DFT results

1. Ac<sub>3</sub>Ir (R-3m): DFT (r2SCAN) energy of formation -0.4 eV/atom
2. NaMo6Se6S2 (R-3): DFT (r2SCAN) energy of formation -0.8 eV/atom
3. ZnAsSe<sub>3</sub> (R-3): r2SCAN+rVV10 energy of formation -0.3 eV/atom
4. Cs2AuScI6 (Fm-3m): r2SCAN+rVV10 hole mass in the heaviest direction 0.60 mₑ, holes' distance to the next band at their edge 0.00 eV, electrons' least distance to the next band, among the states near their edge 0.65 eV, holes' least distance to the next band, among the states near their edge 0.00 eV
5. ZrIrBi (F-43m): r2SCAN+rVV10 mean electron mass 0.12 m_e
6. CaB2O3F2 (P31m): DFT (r2SCAN) energy of formation -3.1 eV/atom
7. rock-salt palladium monohydride: DFT (r2SCAN) bulk modulus under hydrostatic pressure 187 GPa
8. PbCuScS3 (Cmcm): DFT (r2SCAN) density 5.71 g/cm³, energy above competing phases -1 meV/atom, cohesive energy 4.49 eV/atom
9. Pd<sub>2</sub>SnSb (P-6m2): DFT-PBEsol calculated band gap 0.0 eV
10. SrAlSiH (P-3m1): DD-r2SCANH with spin-orbit coupling excess of the least direct gap over the band gap by DD-r2SCANH 0.13 eV
11. LaNiSb (P6<sub>3</sub>/mmc): DFT (r2SCAN) volume 24 Å³/atom
12. LiIO2F2 (Cmcm): r2SCAN+rVV10 energy of formation -1.6 eV/atom
13. Na<sub>2</sub>BaO<sub>2</sub> (P-3m1): the Bethe-Salpeter equation (on r2SCAN's bands) binding energy of the lowest singlet exciton by the Bethe-Salpeter equation 0.543 eV, height of the first bright exciton above the lowest singlet 0.000 meV, separation of the lowest singlet from the first that isn't dark 0.000 meV, total oscillator strength of the first bright exciton 4.26 per nm³, best-polarised oscillator strength of the first bright exciton 6.4 per nm³
14. CaAl<sub>2</sub>Te<sub>4</sub> (I-4): r2SCAN+rVV10 change of the mean refractive index with pressure 82.91 10⁻³ per GPa, largest acousto-optic figure of merit for longitudinal sound 339.7 10⁻¹⁵ s³/kg, largest Brillouin figure n⁷p²/ρv 3793.6 10⁻⁹ m² s/kg
15. Y2Zr3O9 (P1): DFT (r2SCAN) energy of formation -3.8 eV/atom
16. rutile-type zirconium(IV) oxide (P4<sub>2</sub>/mnm): rev-vdW-DF2 density 5.28 g/cm³; vs measured: ZrO2 (phase not stated): density 5.76 g/cm³
17. Li<sub>2</sub>SrTl (Fm-3m): DFT-PBE energy of formation -0.2 eV/atom
18. PdInO<sub>2</sub> (R-3m): DFT (r2SCAN) calculated band gap 0.0 eV
19. BaSi<sub>5</sub> (Imma): r2SCAN+rVV10 energy of formation -0.1 eV/atom
20. LiInI (I4/mmm): r2SCAN+rVV10, for the best-conducting or the mean polarisation energy of the lowest plasmon for the best-conducting or the mean polarisation 3.65 eV
21. Zr<sub>5</sub>Sb<sub>3</sub> (P6<sub>3</sub>/mcm): r2SCAN, from the Fermi surface mean plasma frequency 2.47 eV
22. Ag2TiOF4 (Pnma): an independent-particle absorption spectrum (r2SCAN+rVV10, shifted to HSE06's gap) birefringence at 589 nm 0.117, refractive index at 589 nm 1.93, calculated height of the onset of absorption above the band gap 0.10 eV
23. copper germanium telluride (Imm2): r2SCAN+rVV10 volume 26 Å³/atom
24. La<sub>4</sub>Bi<sub>3</sub>Te (Pm-3m): DFT (r2SCAN) density 7.50 g/cm³, energy above competing phases 1 meV/atom, cohesive energy 4.57 eV/atom, states at Fermi level 0.30 per eV per atom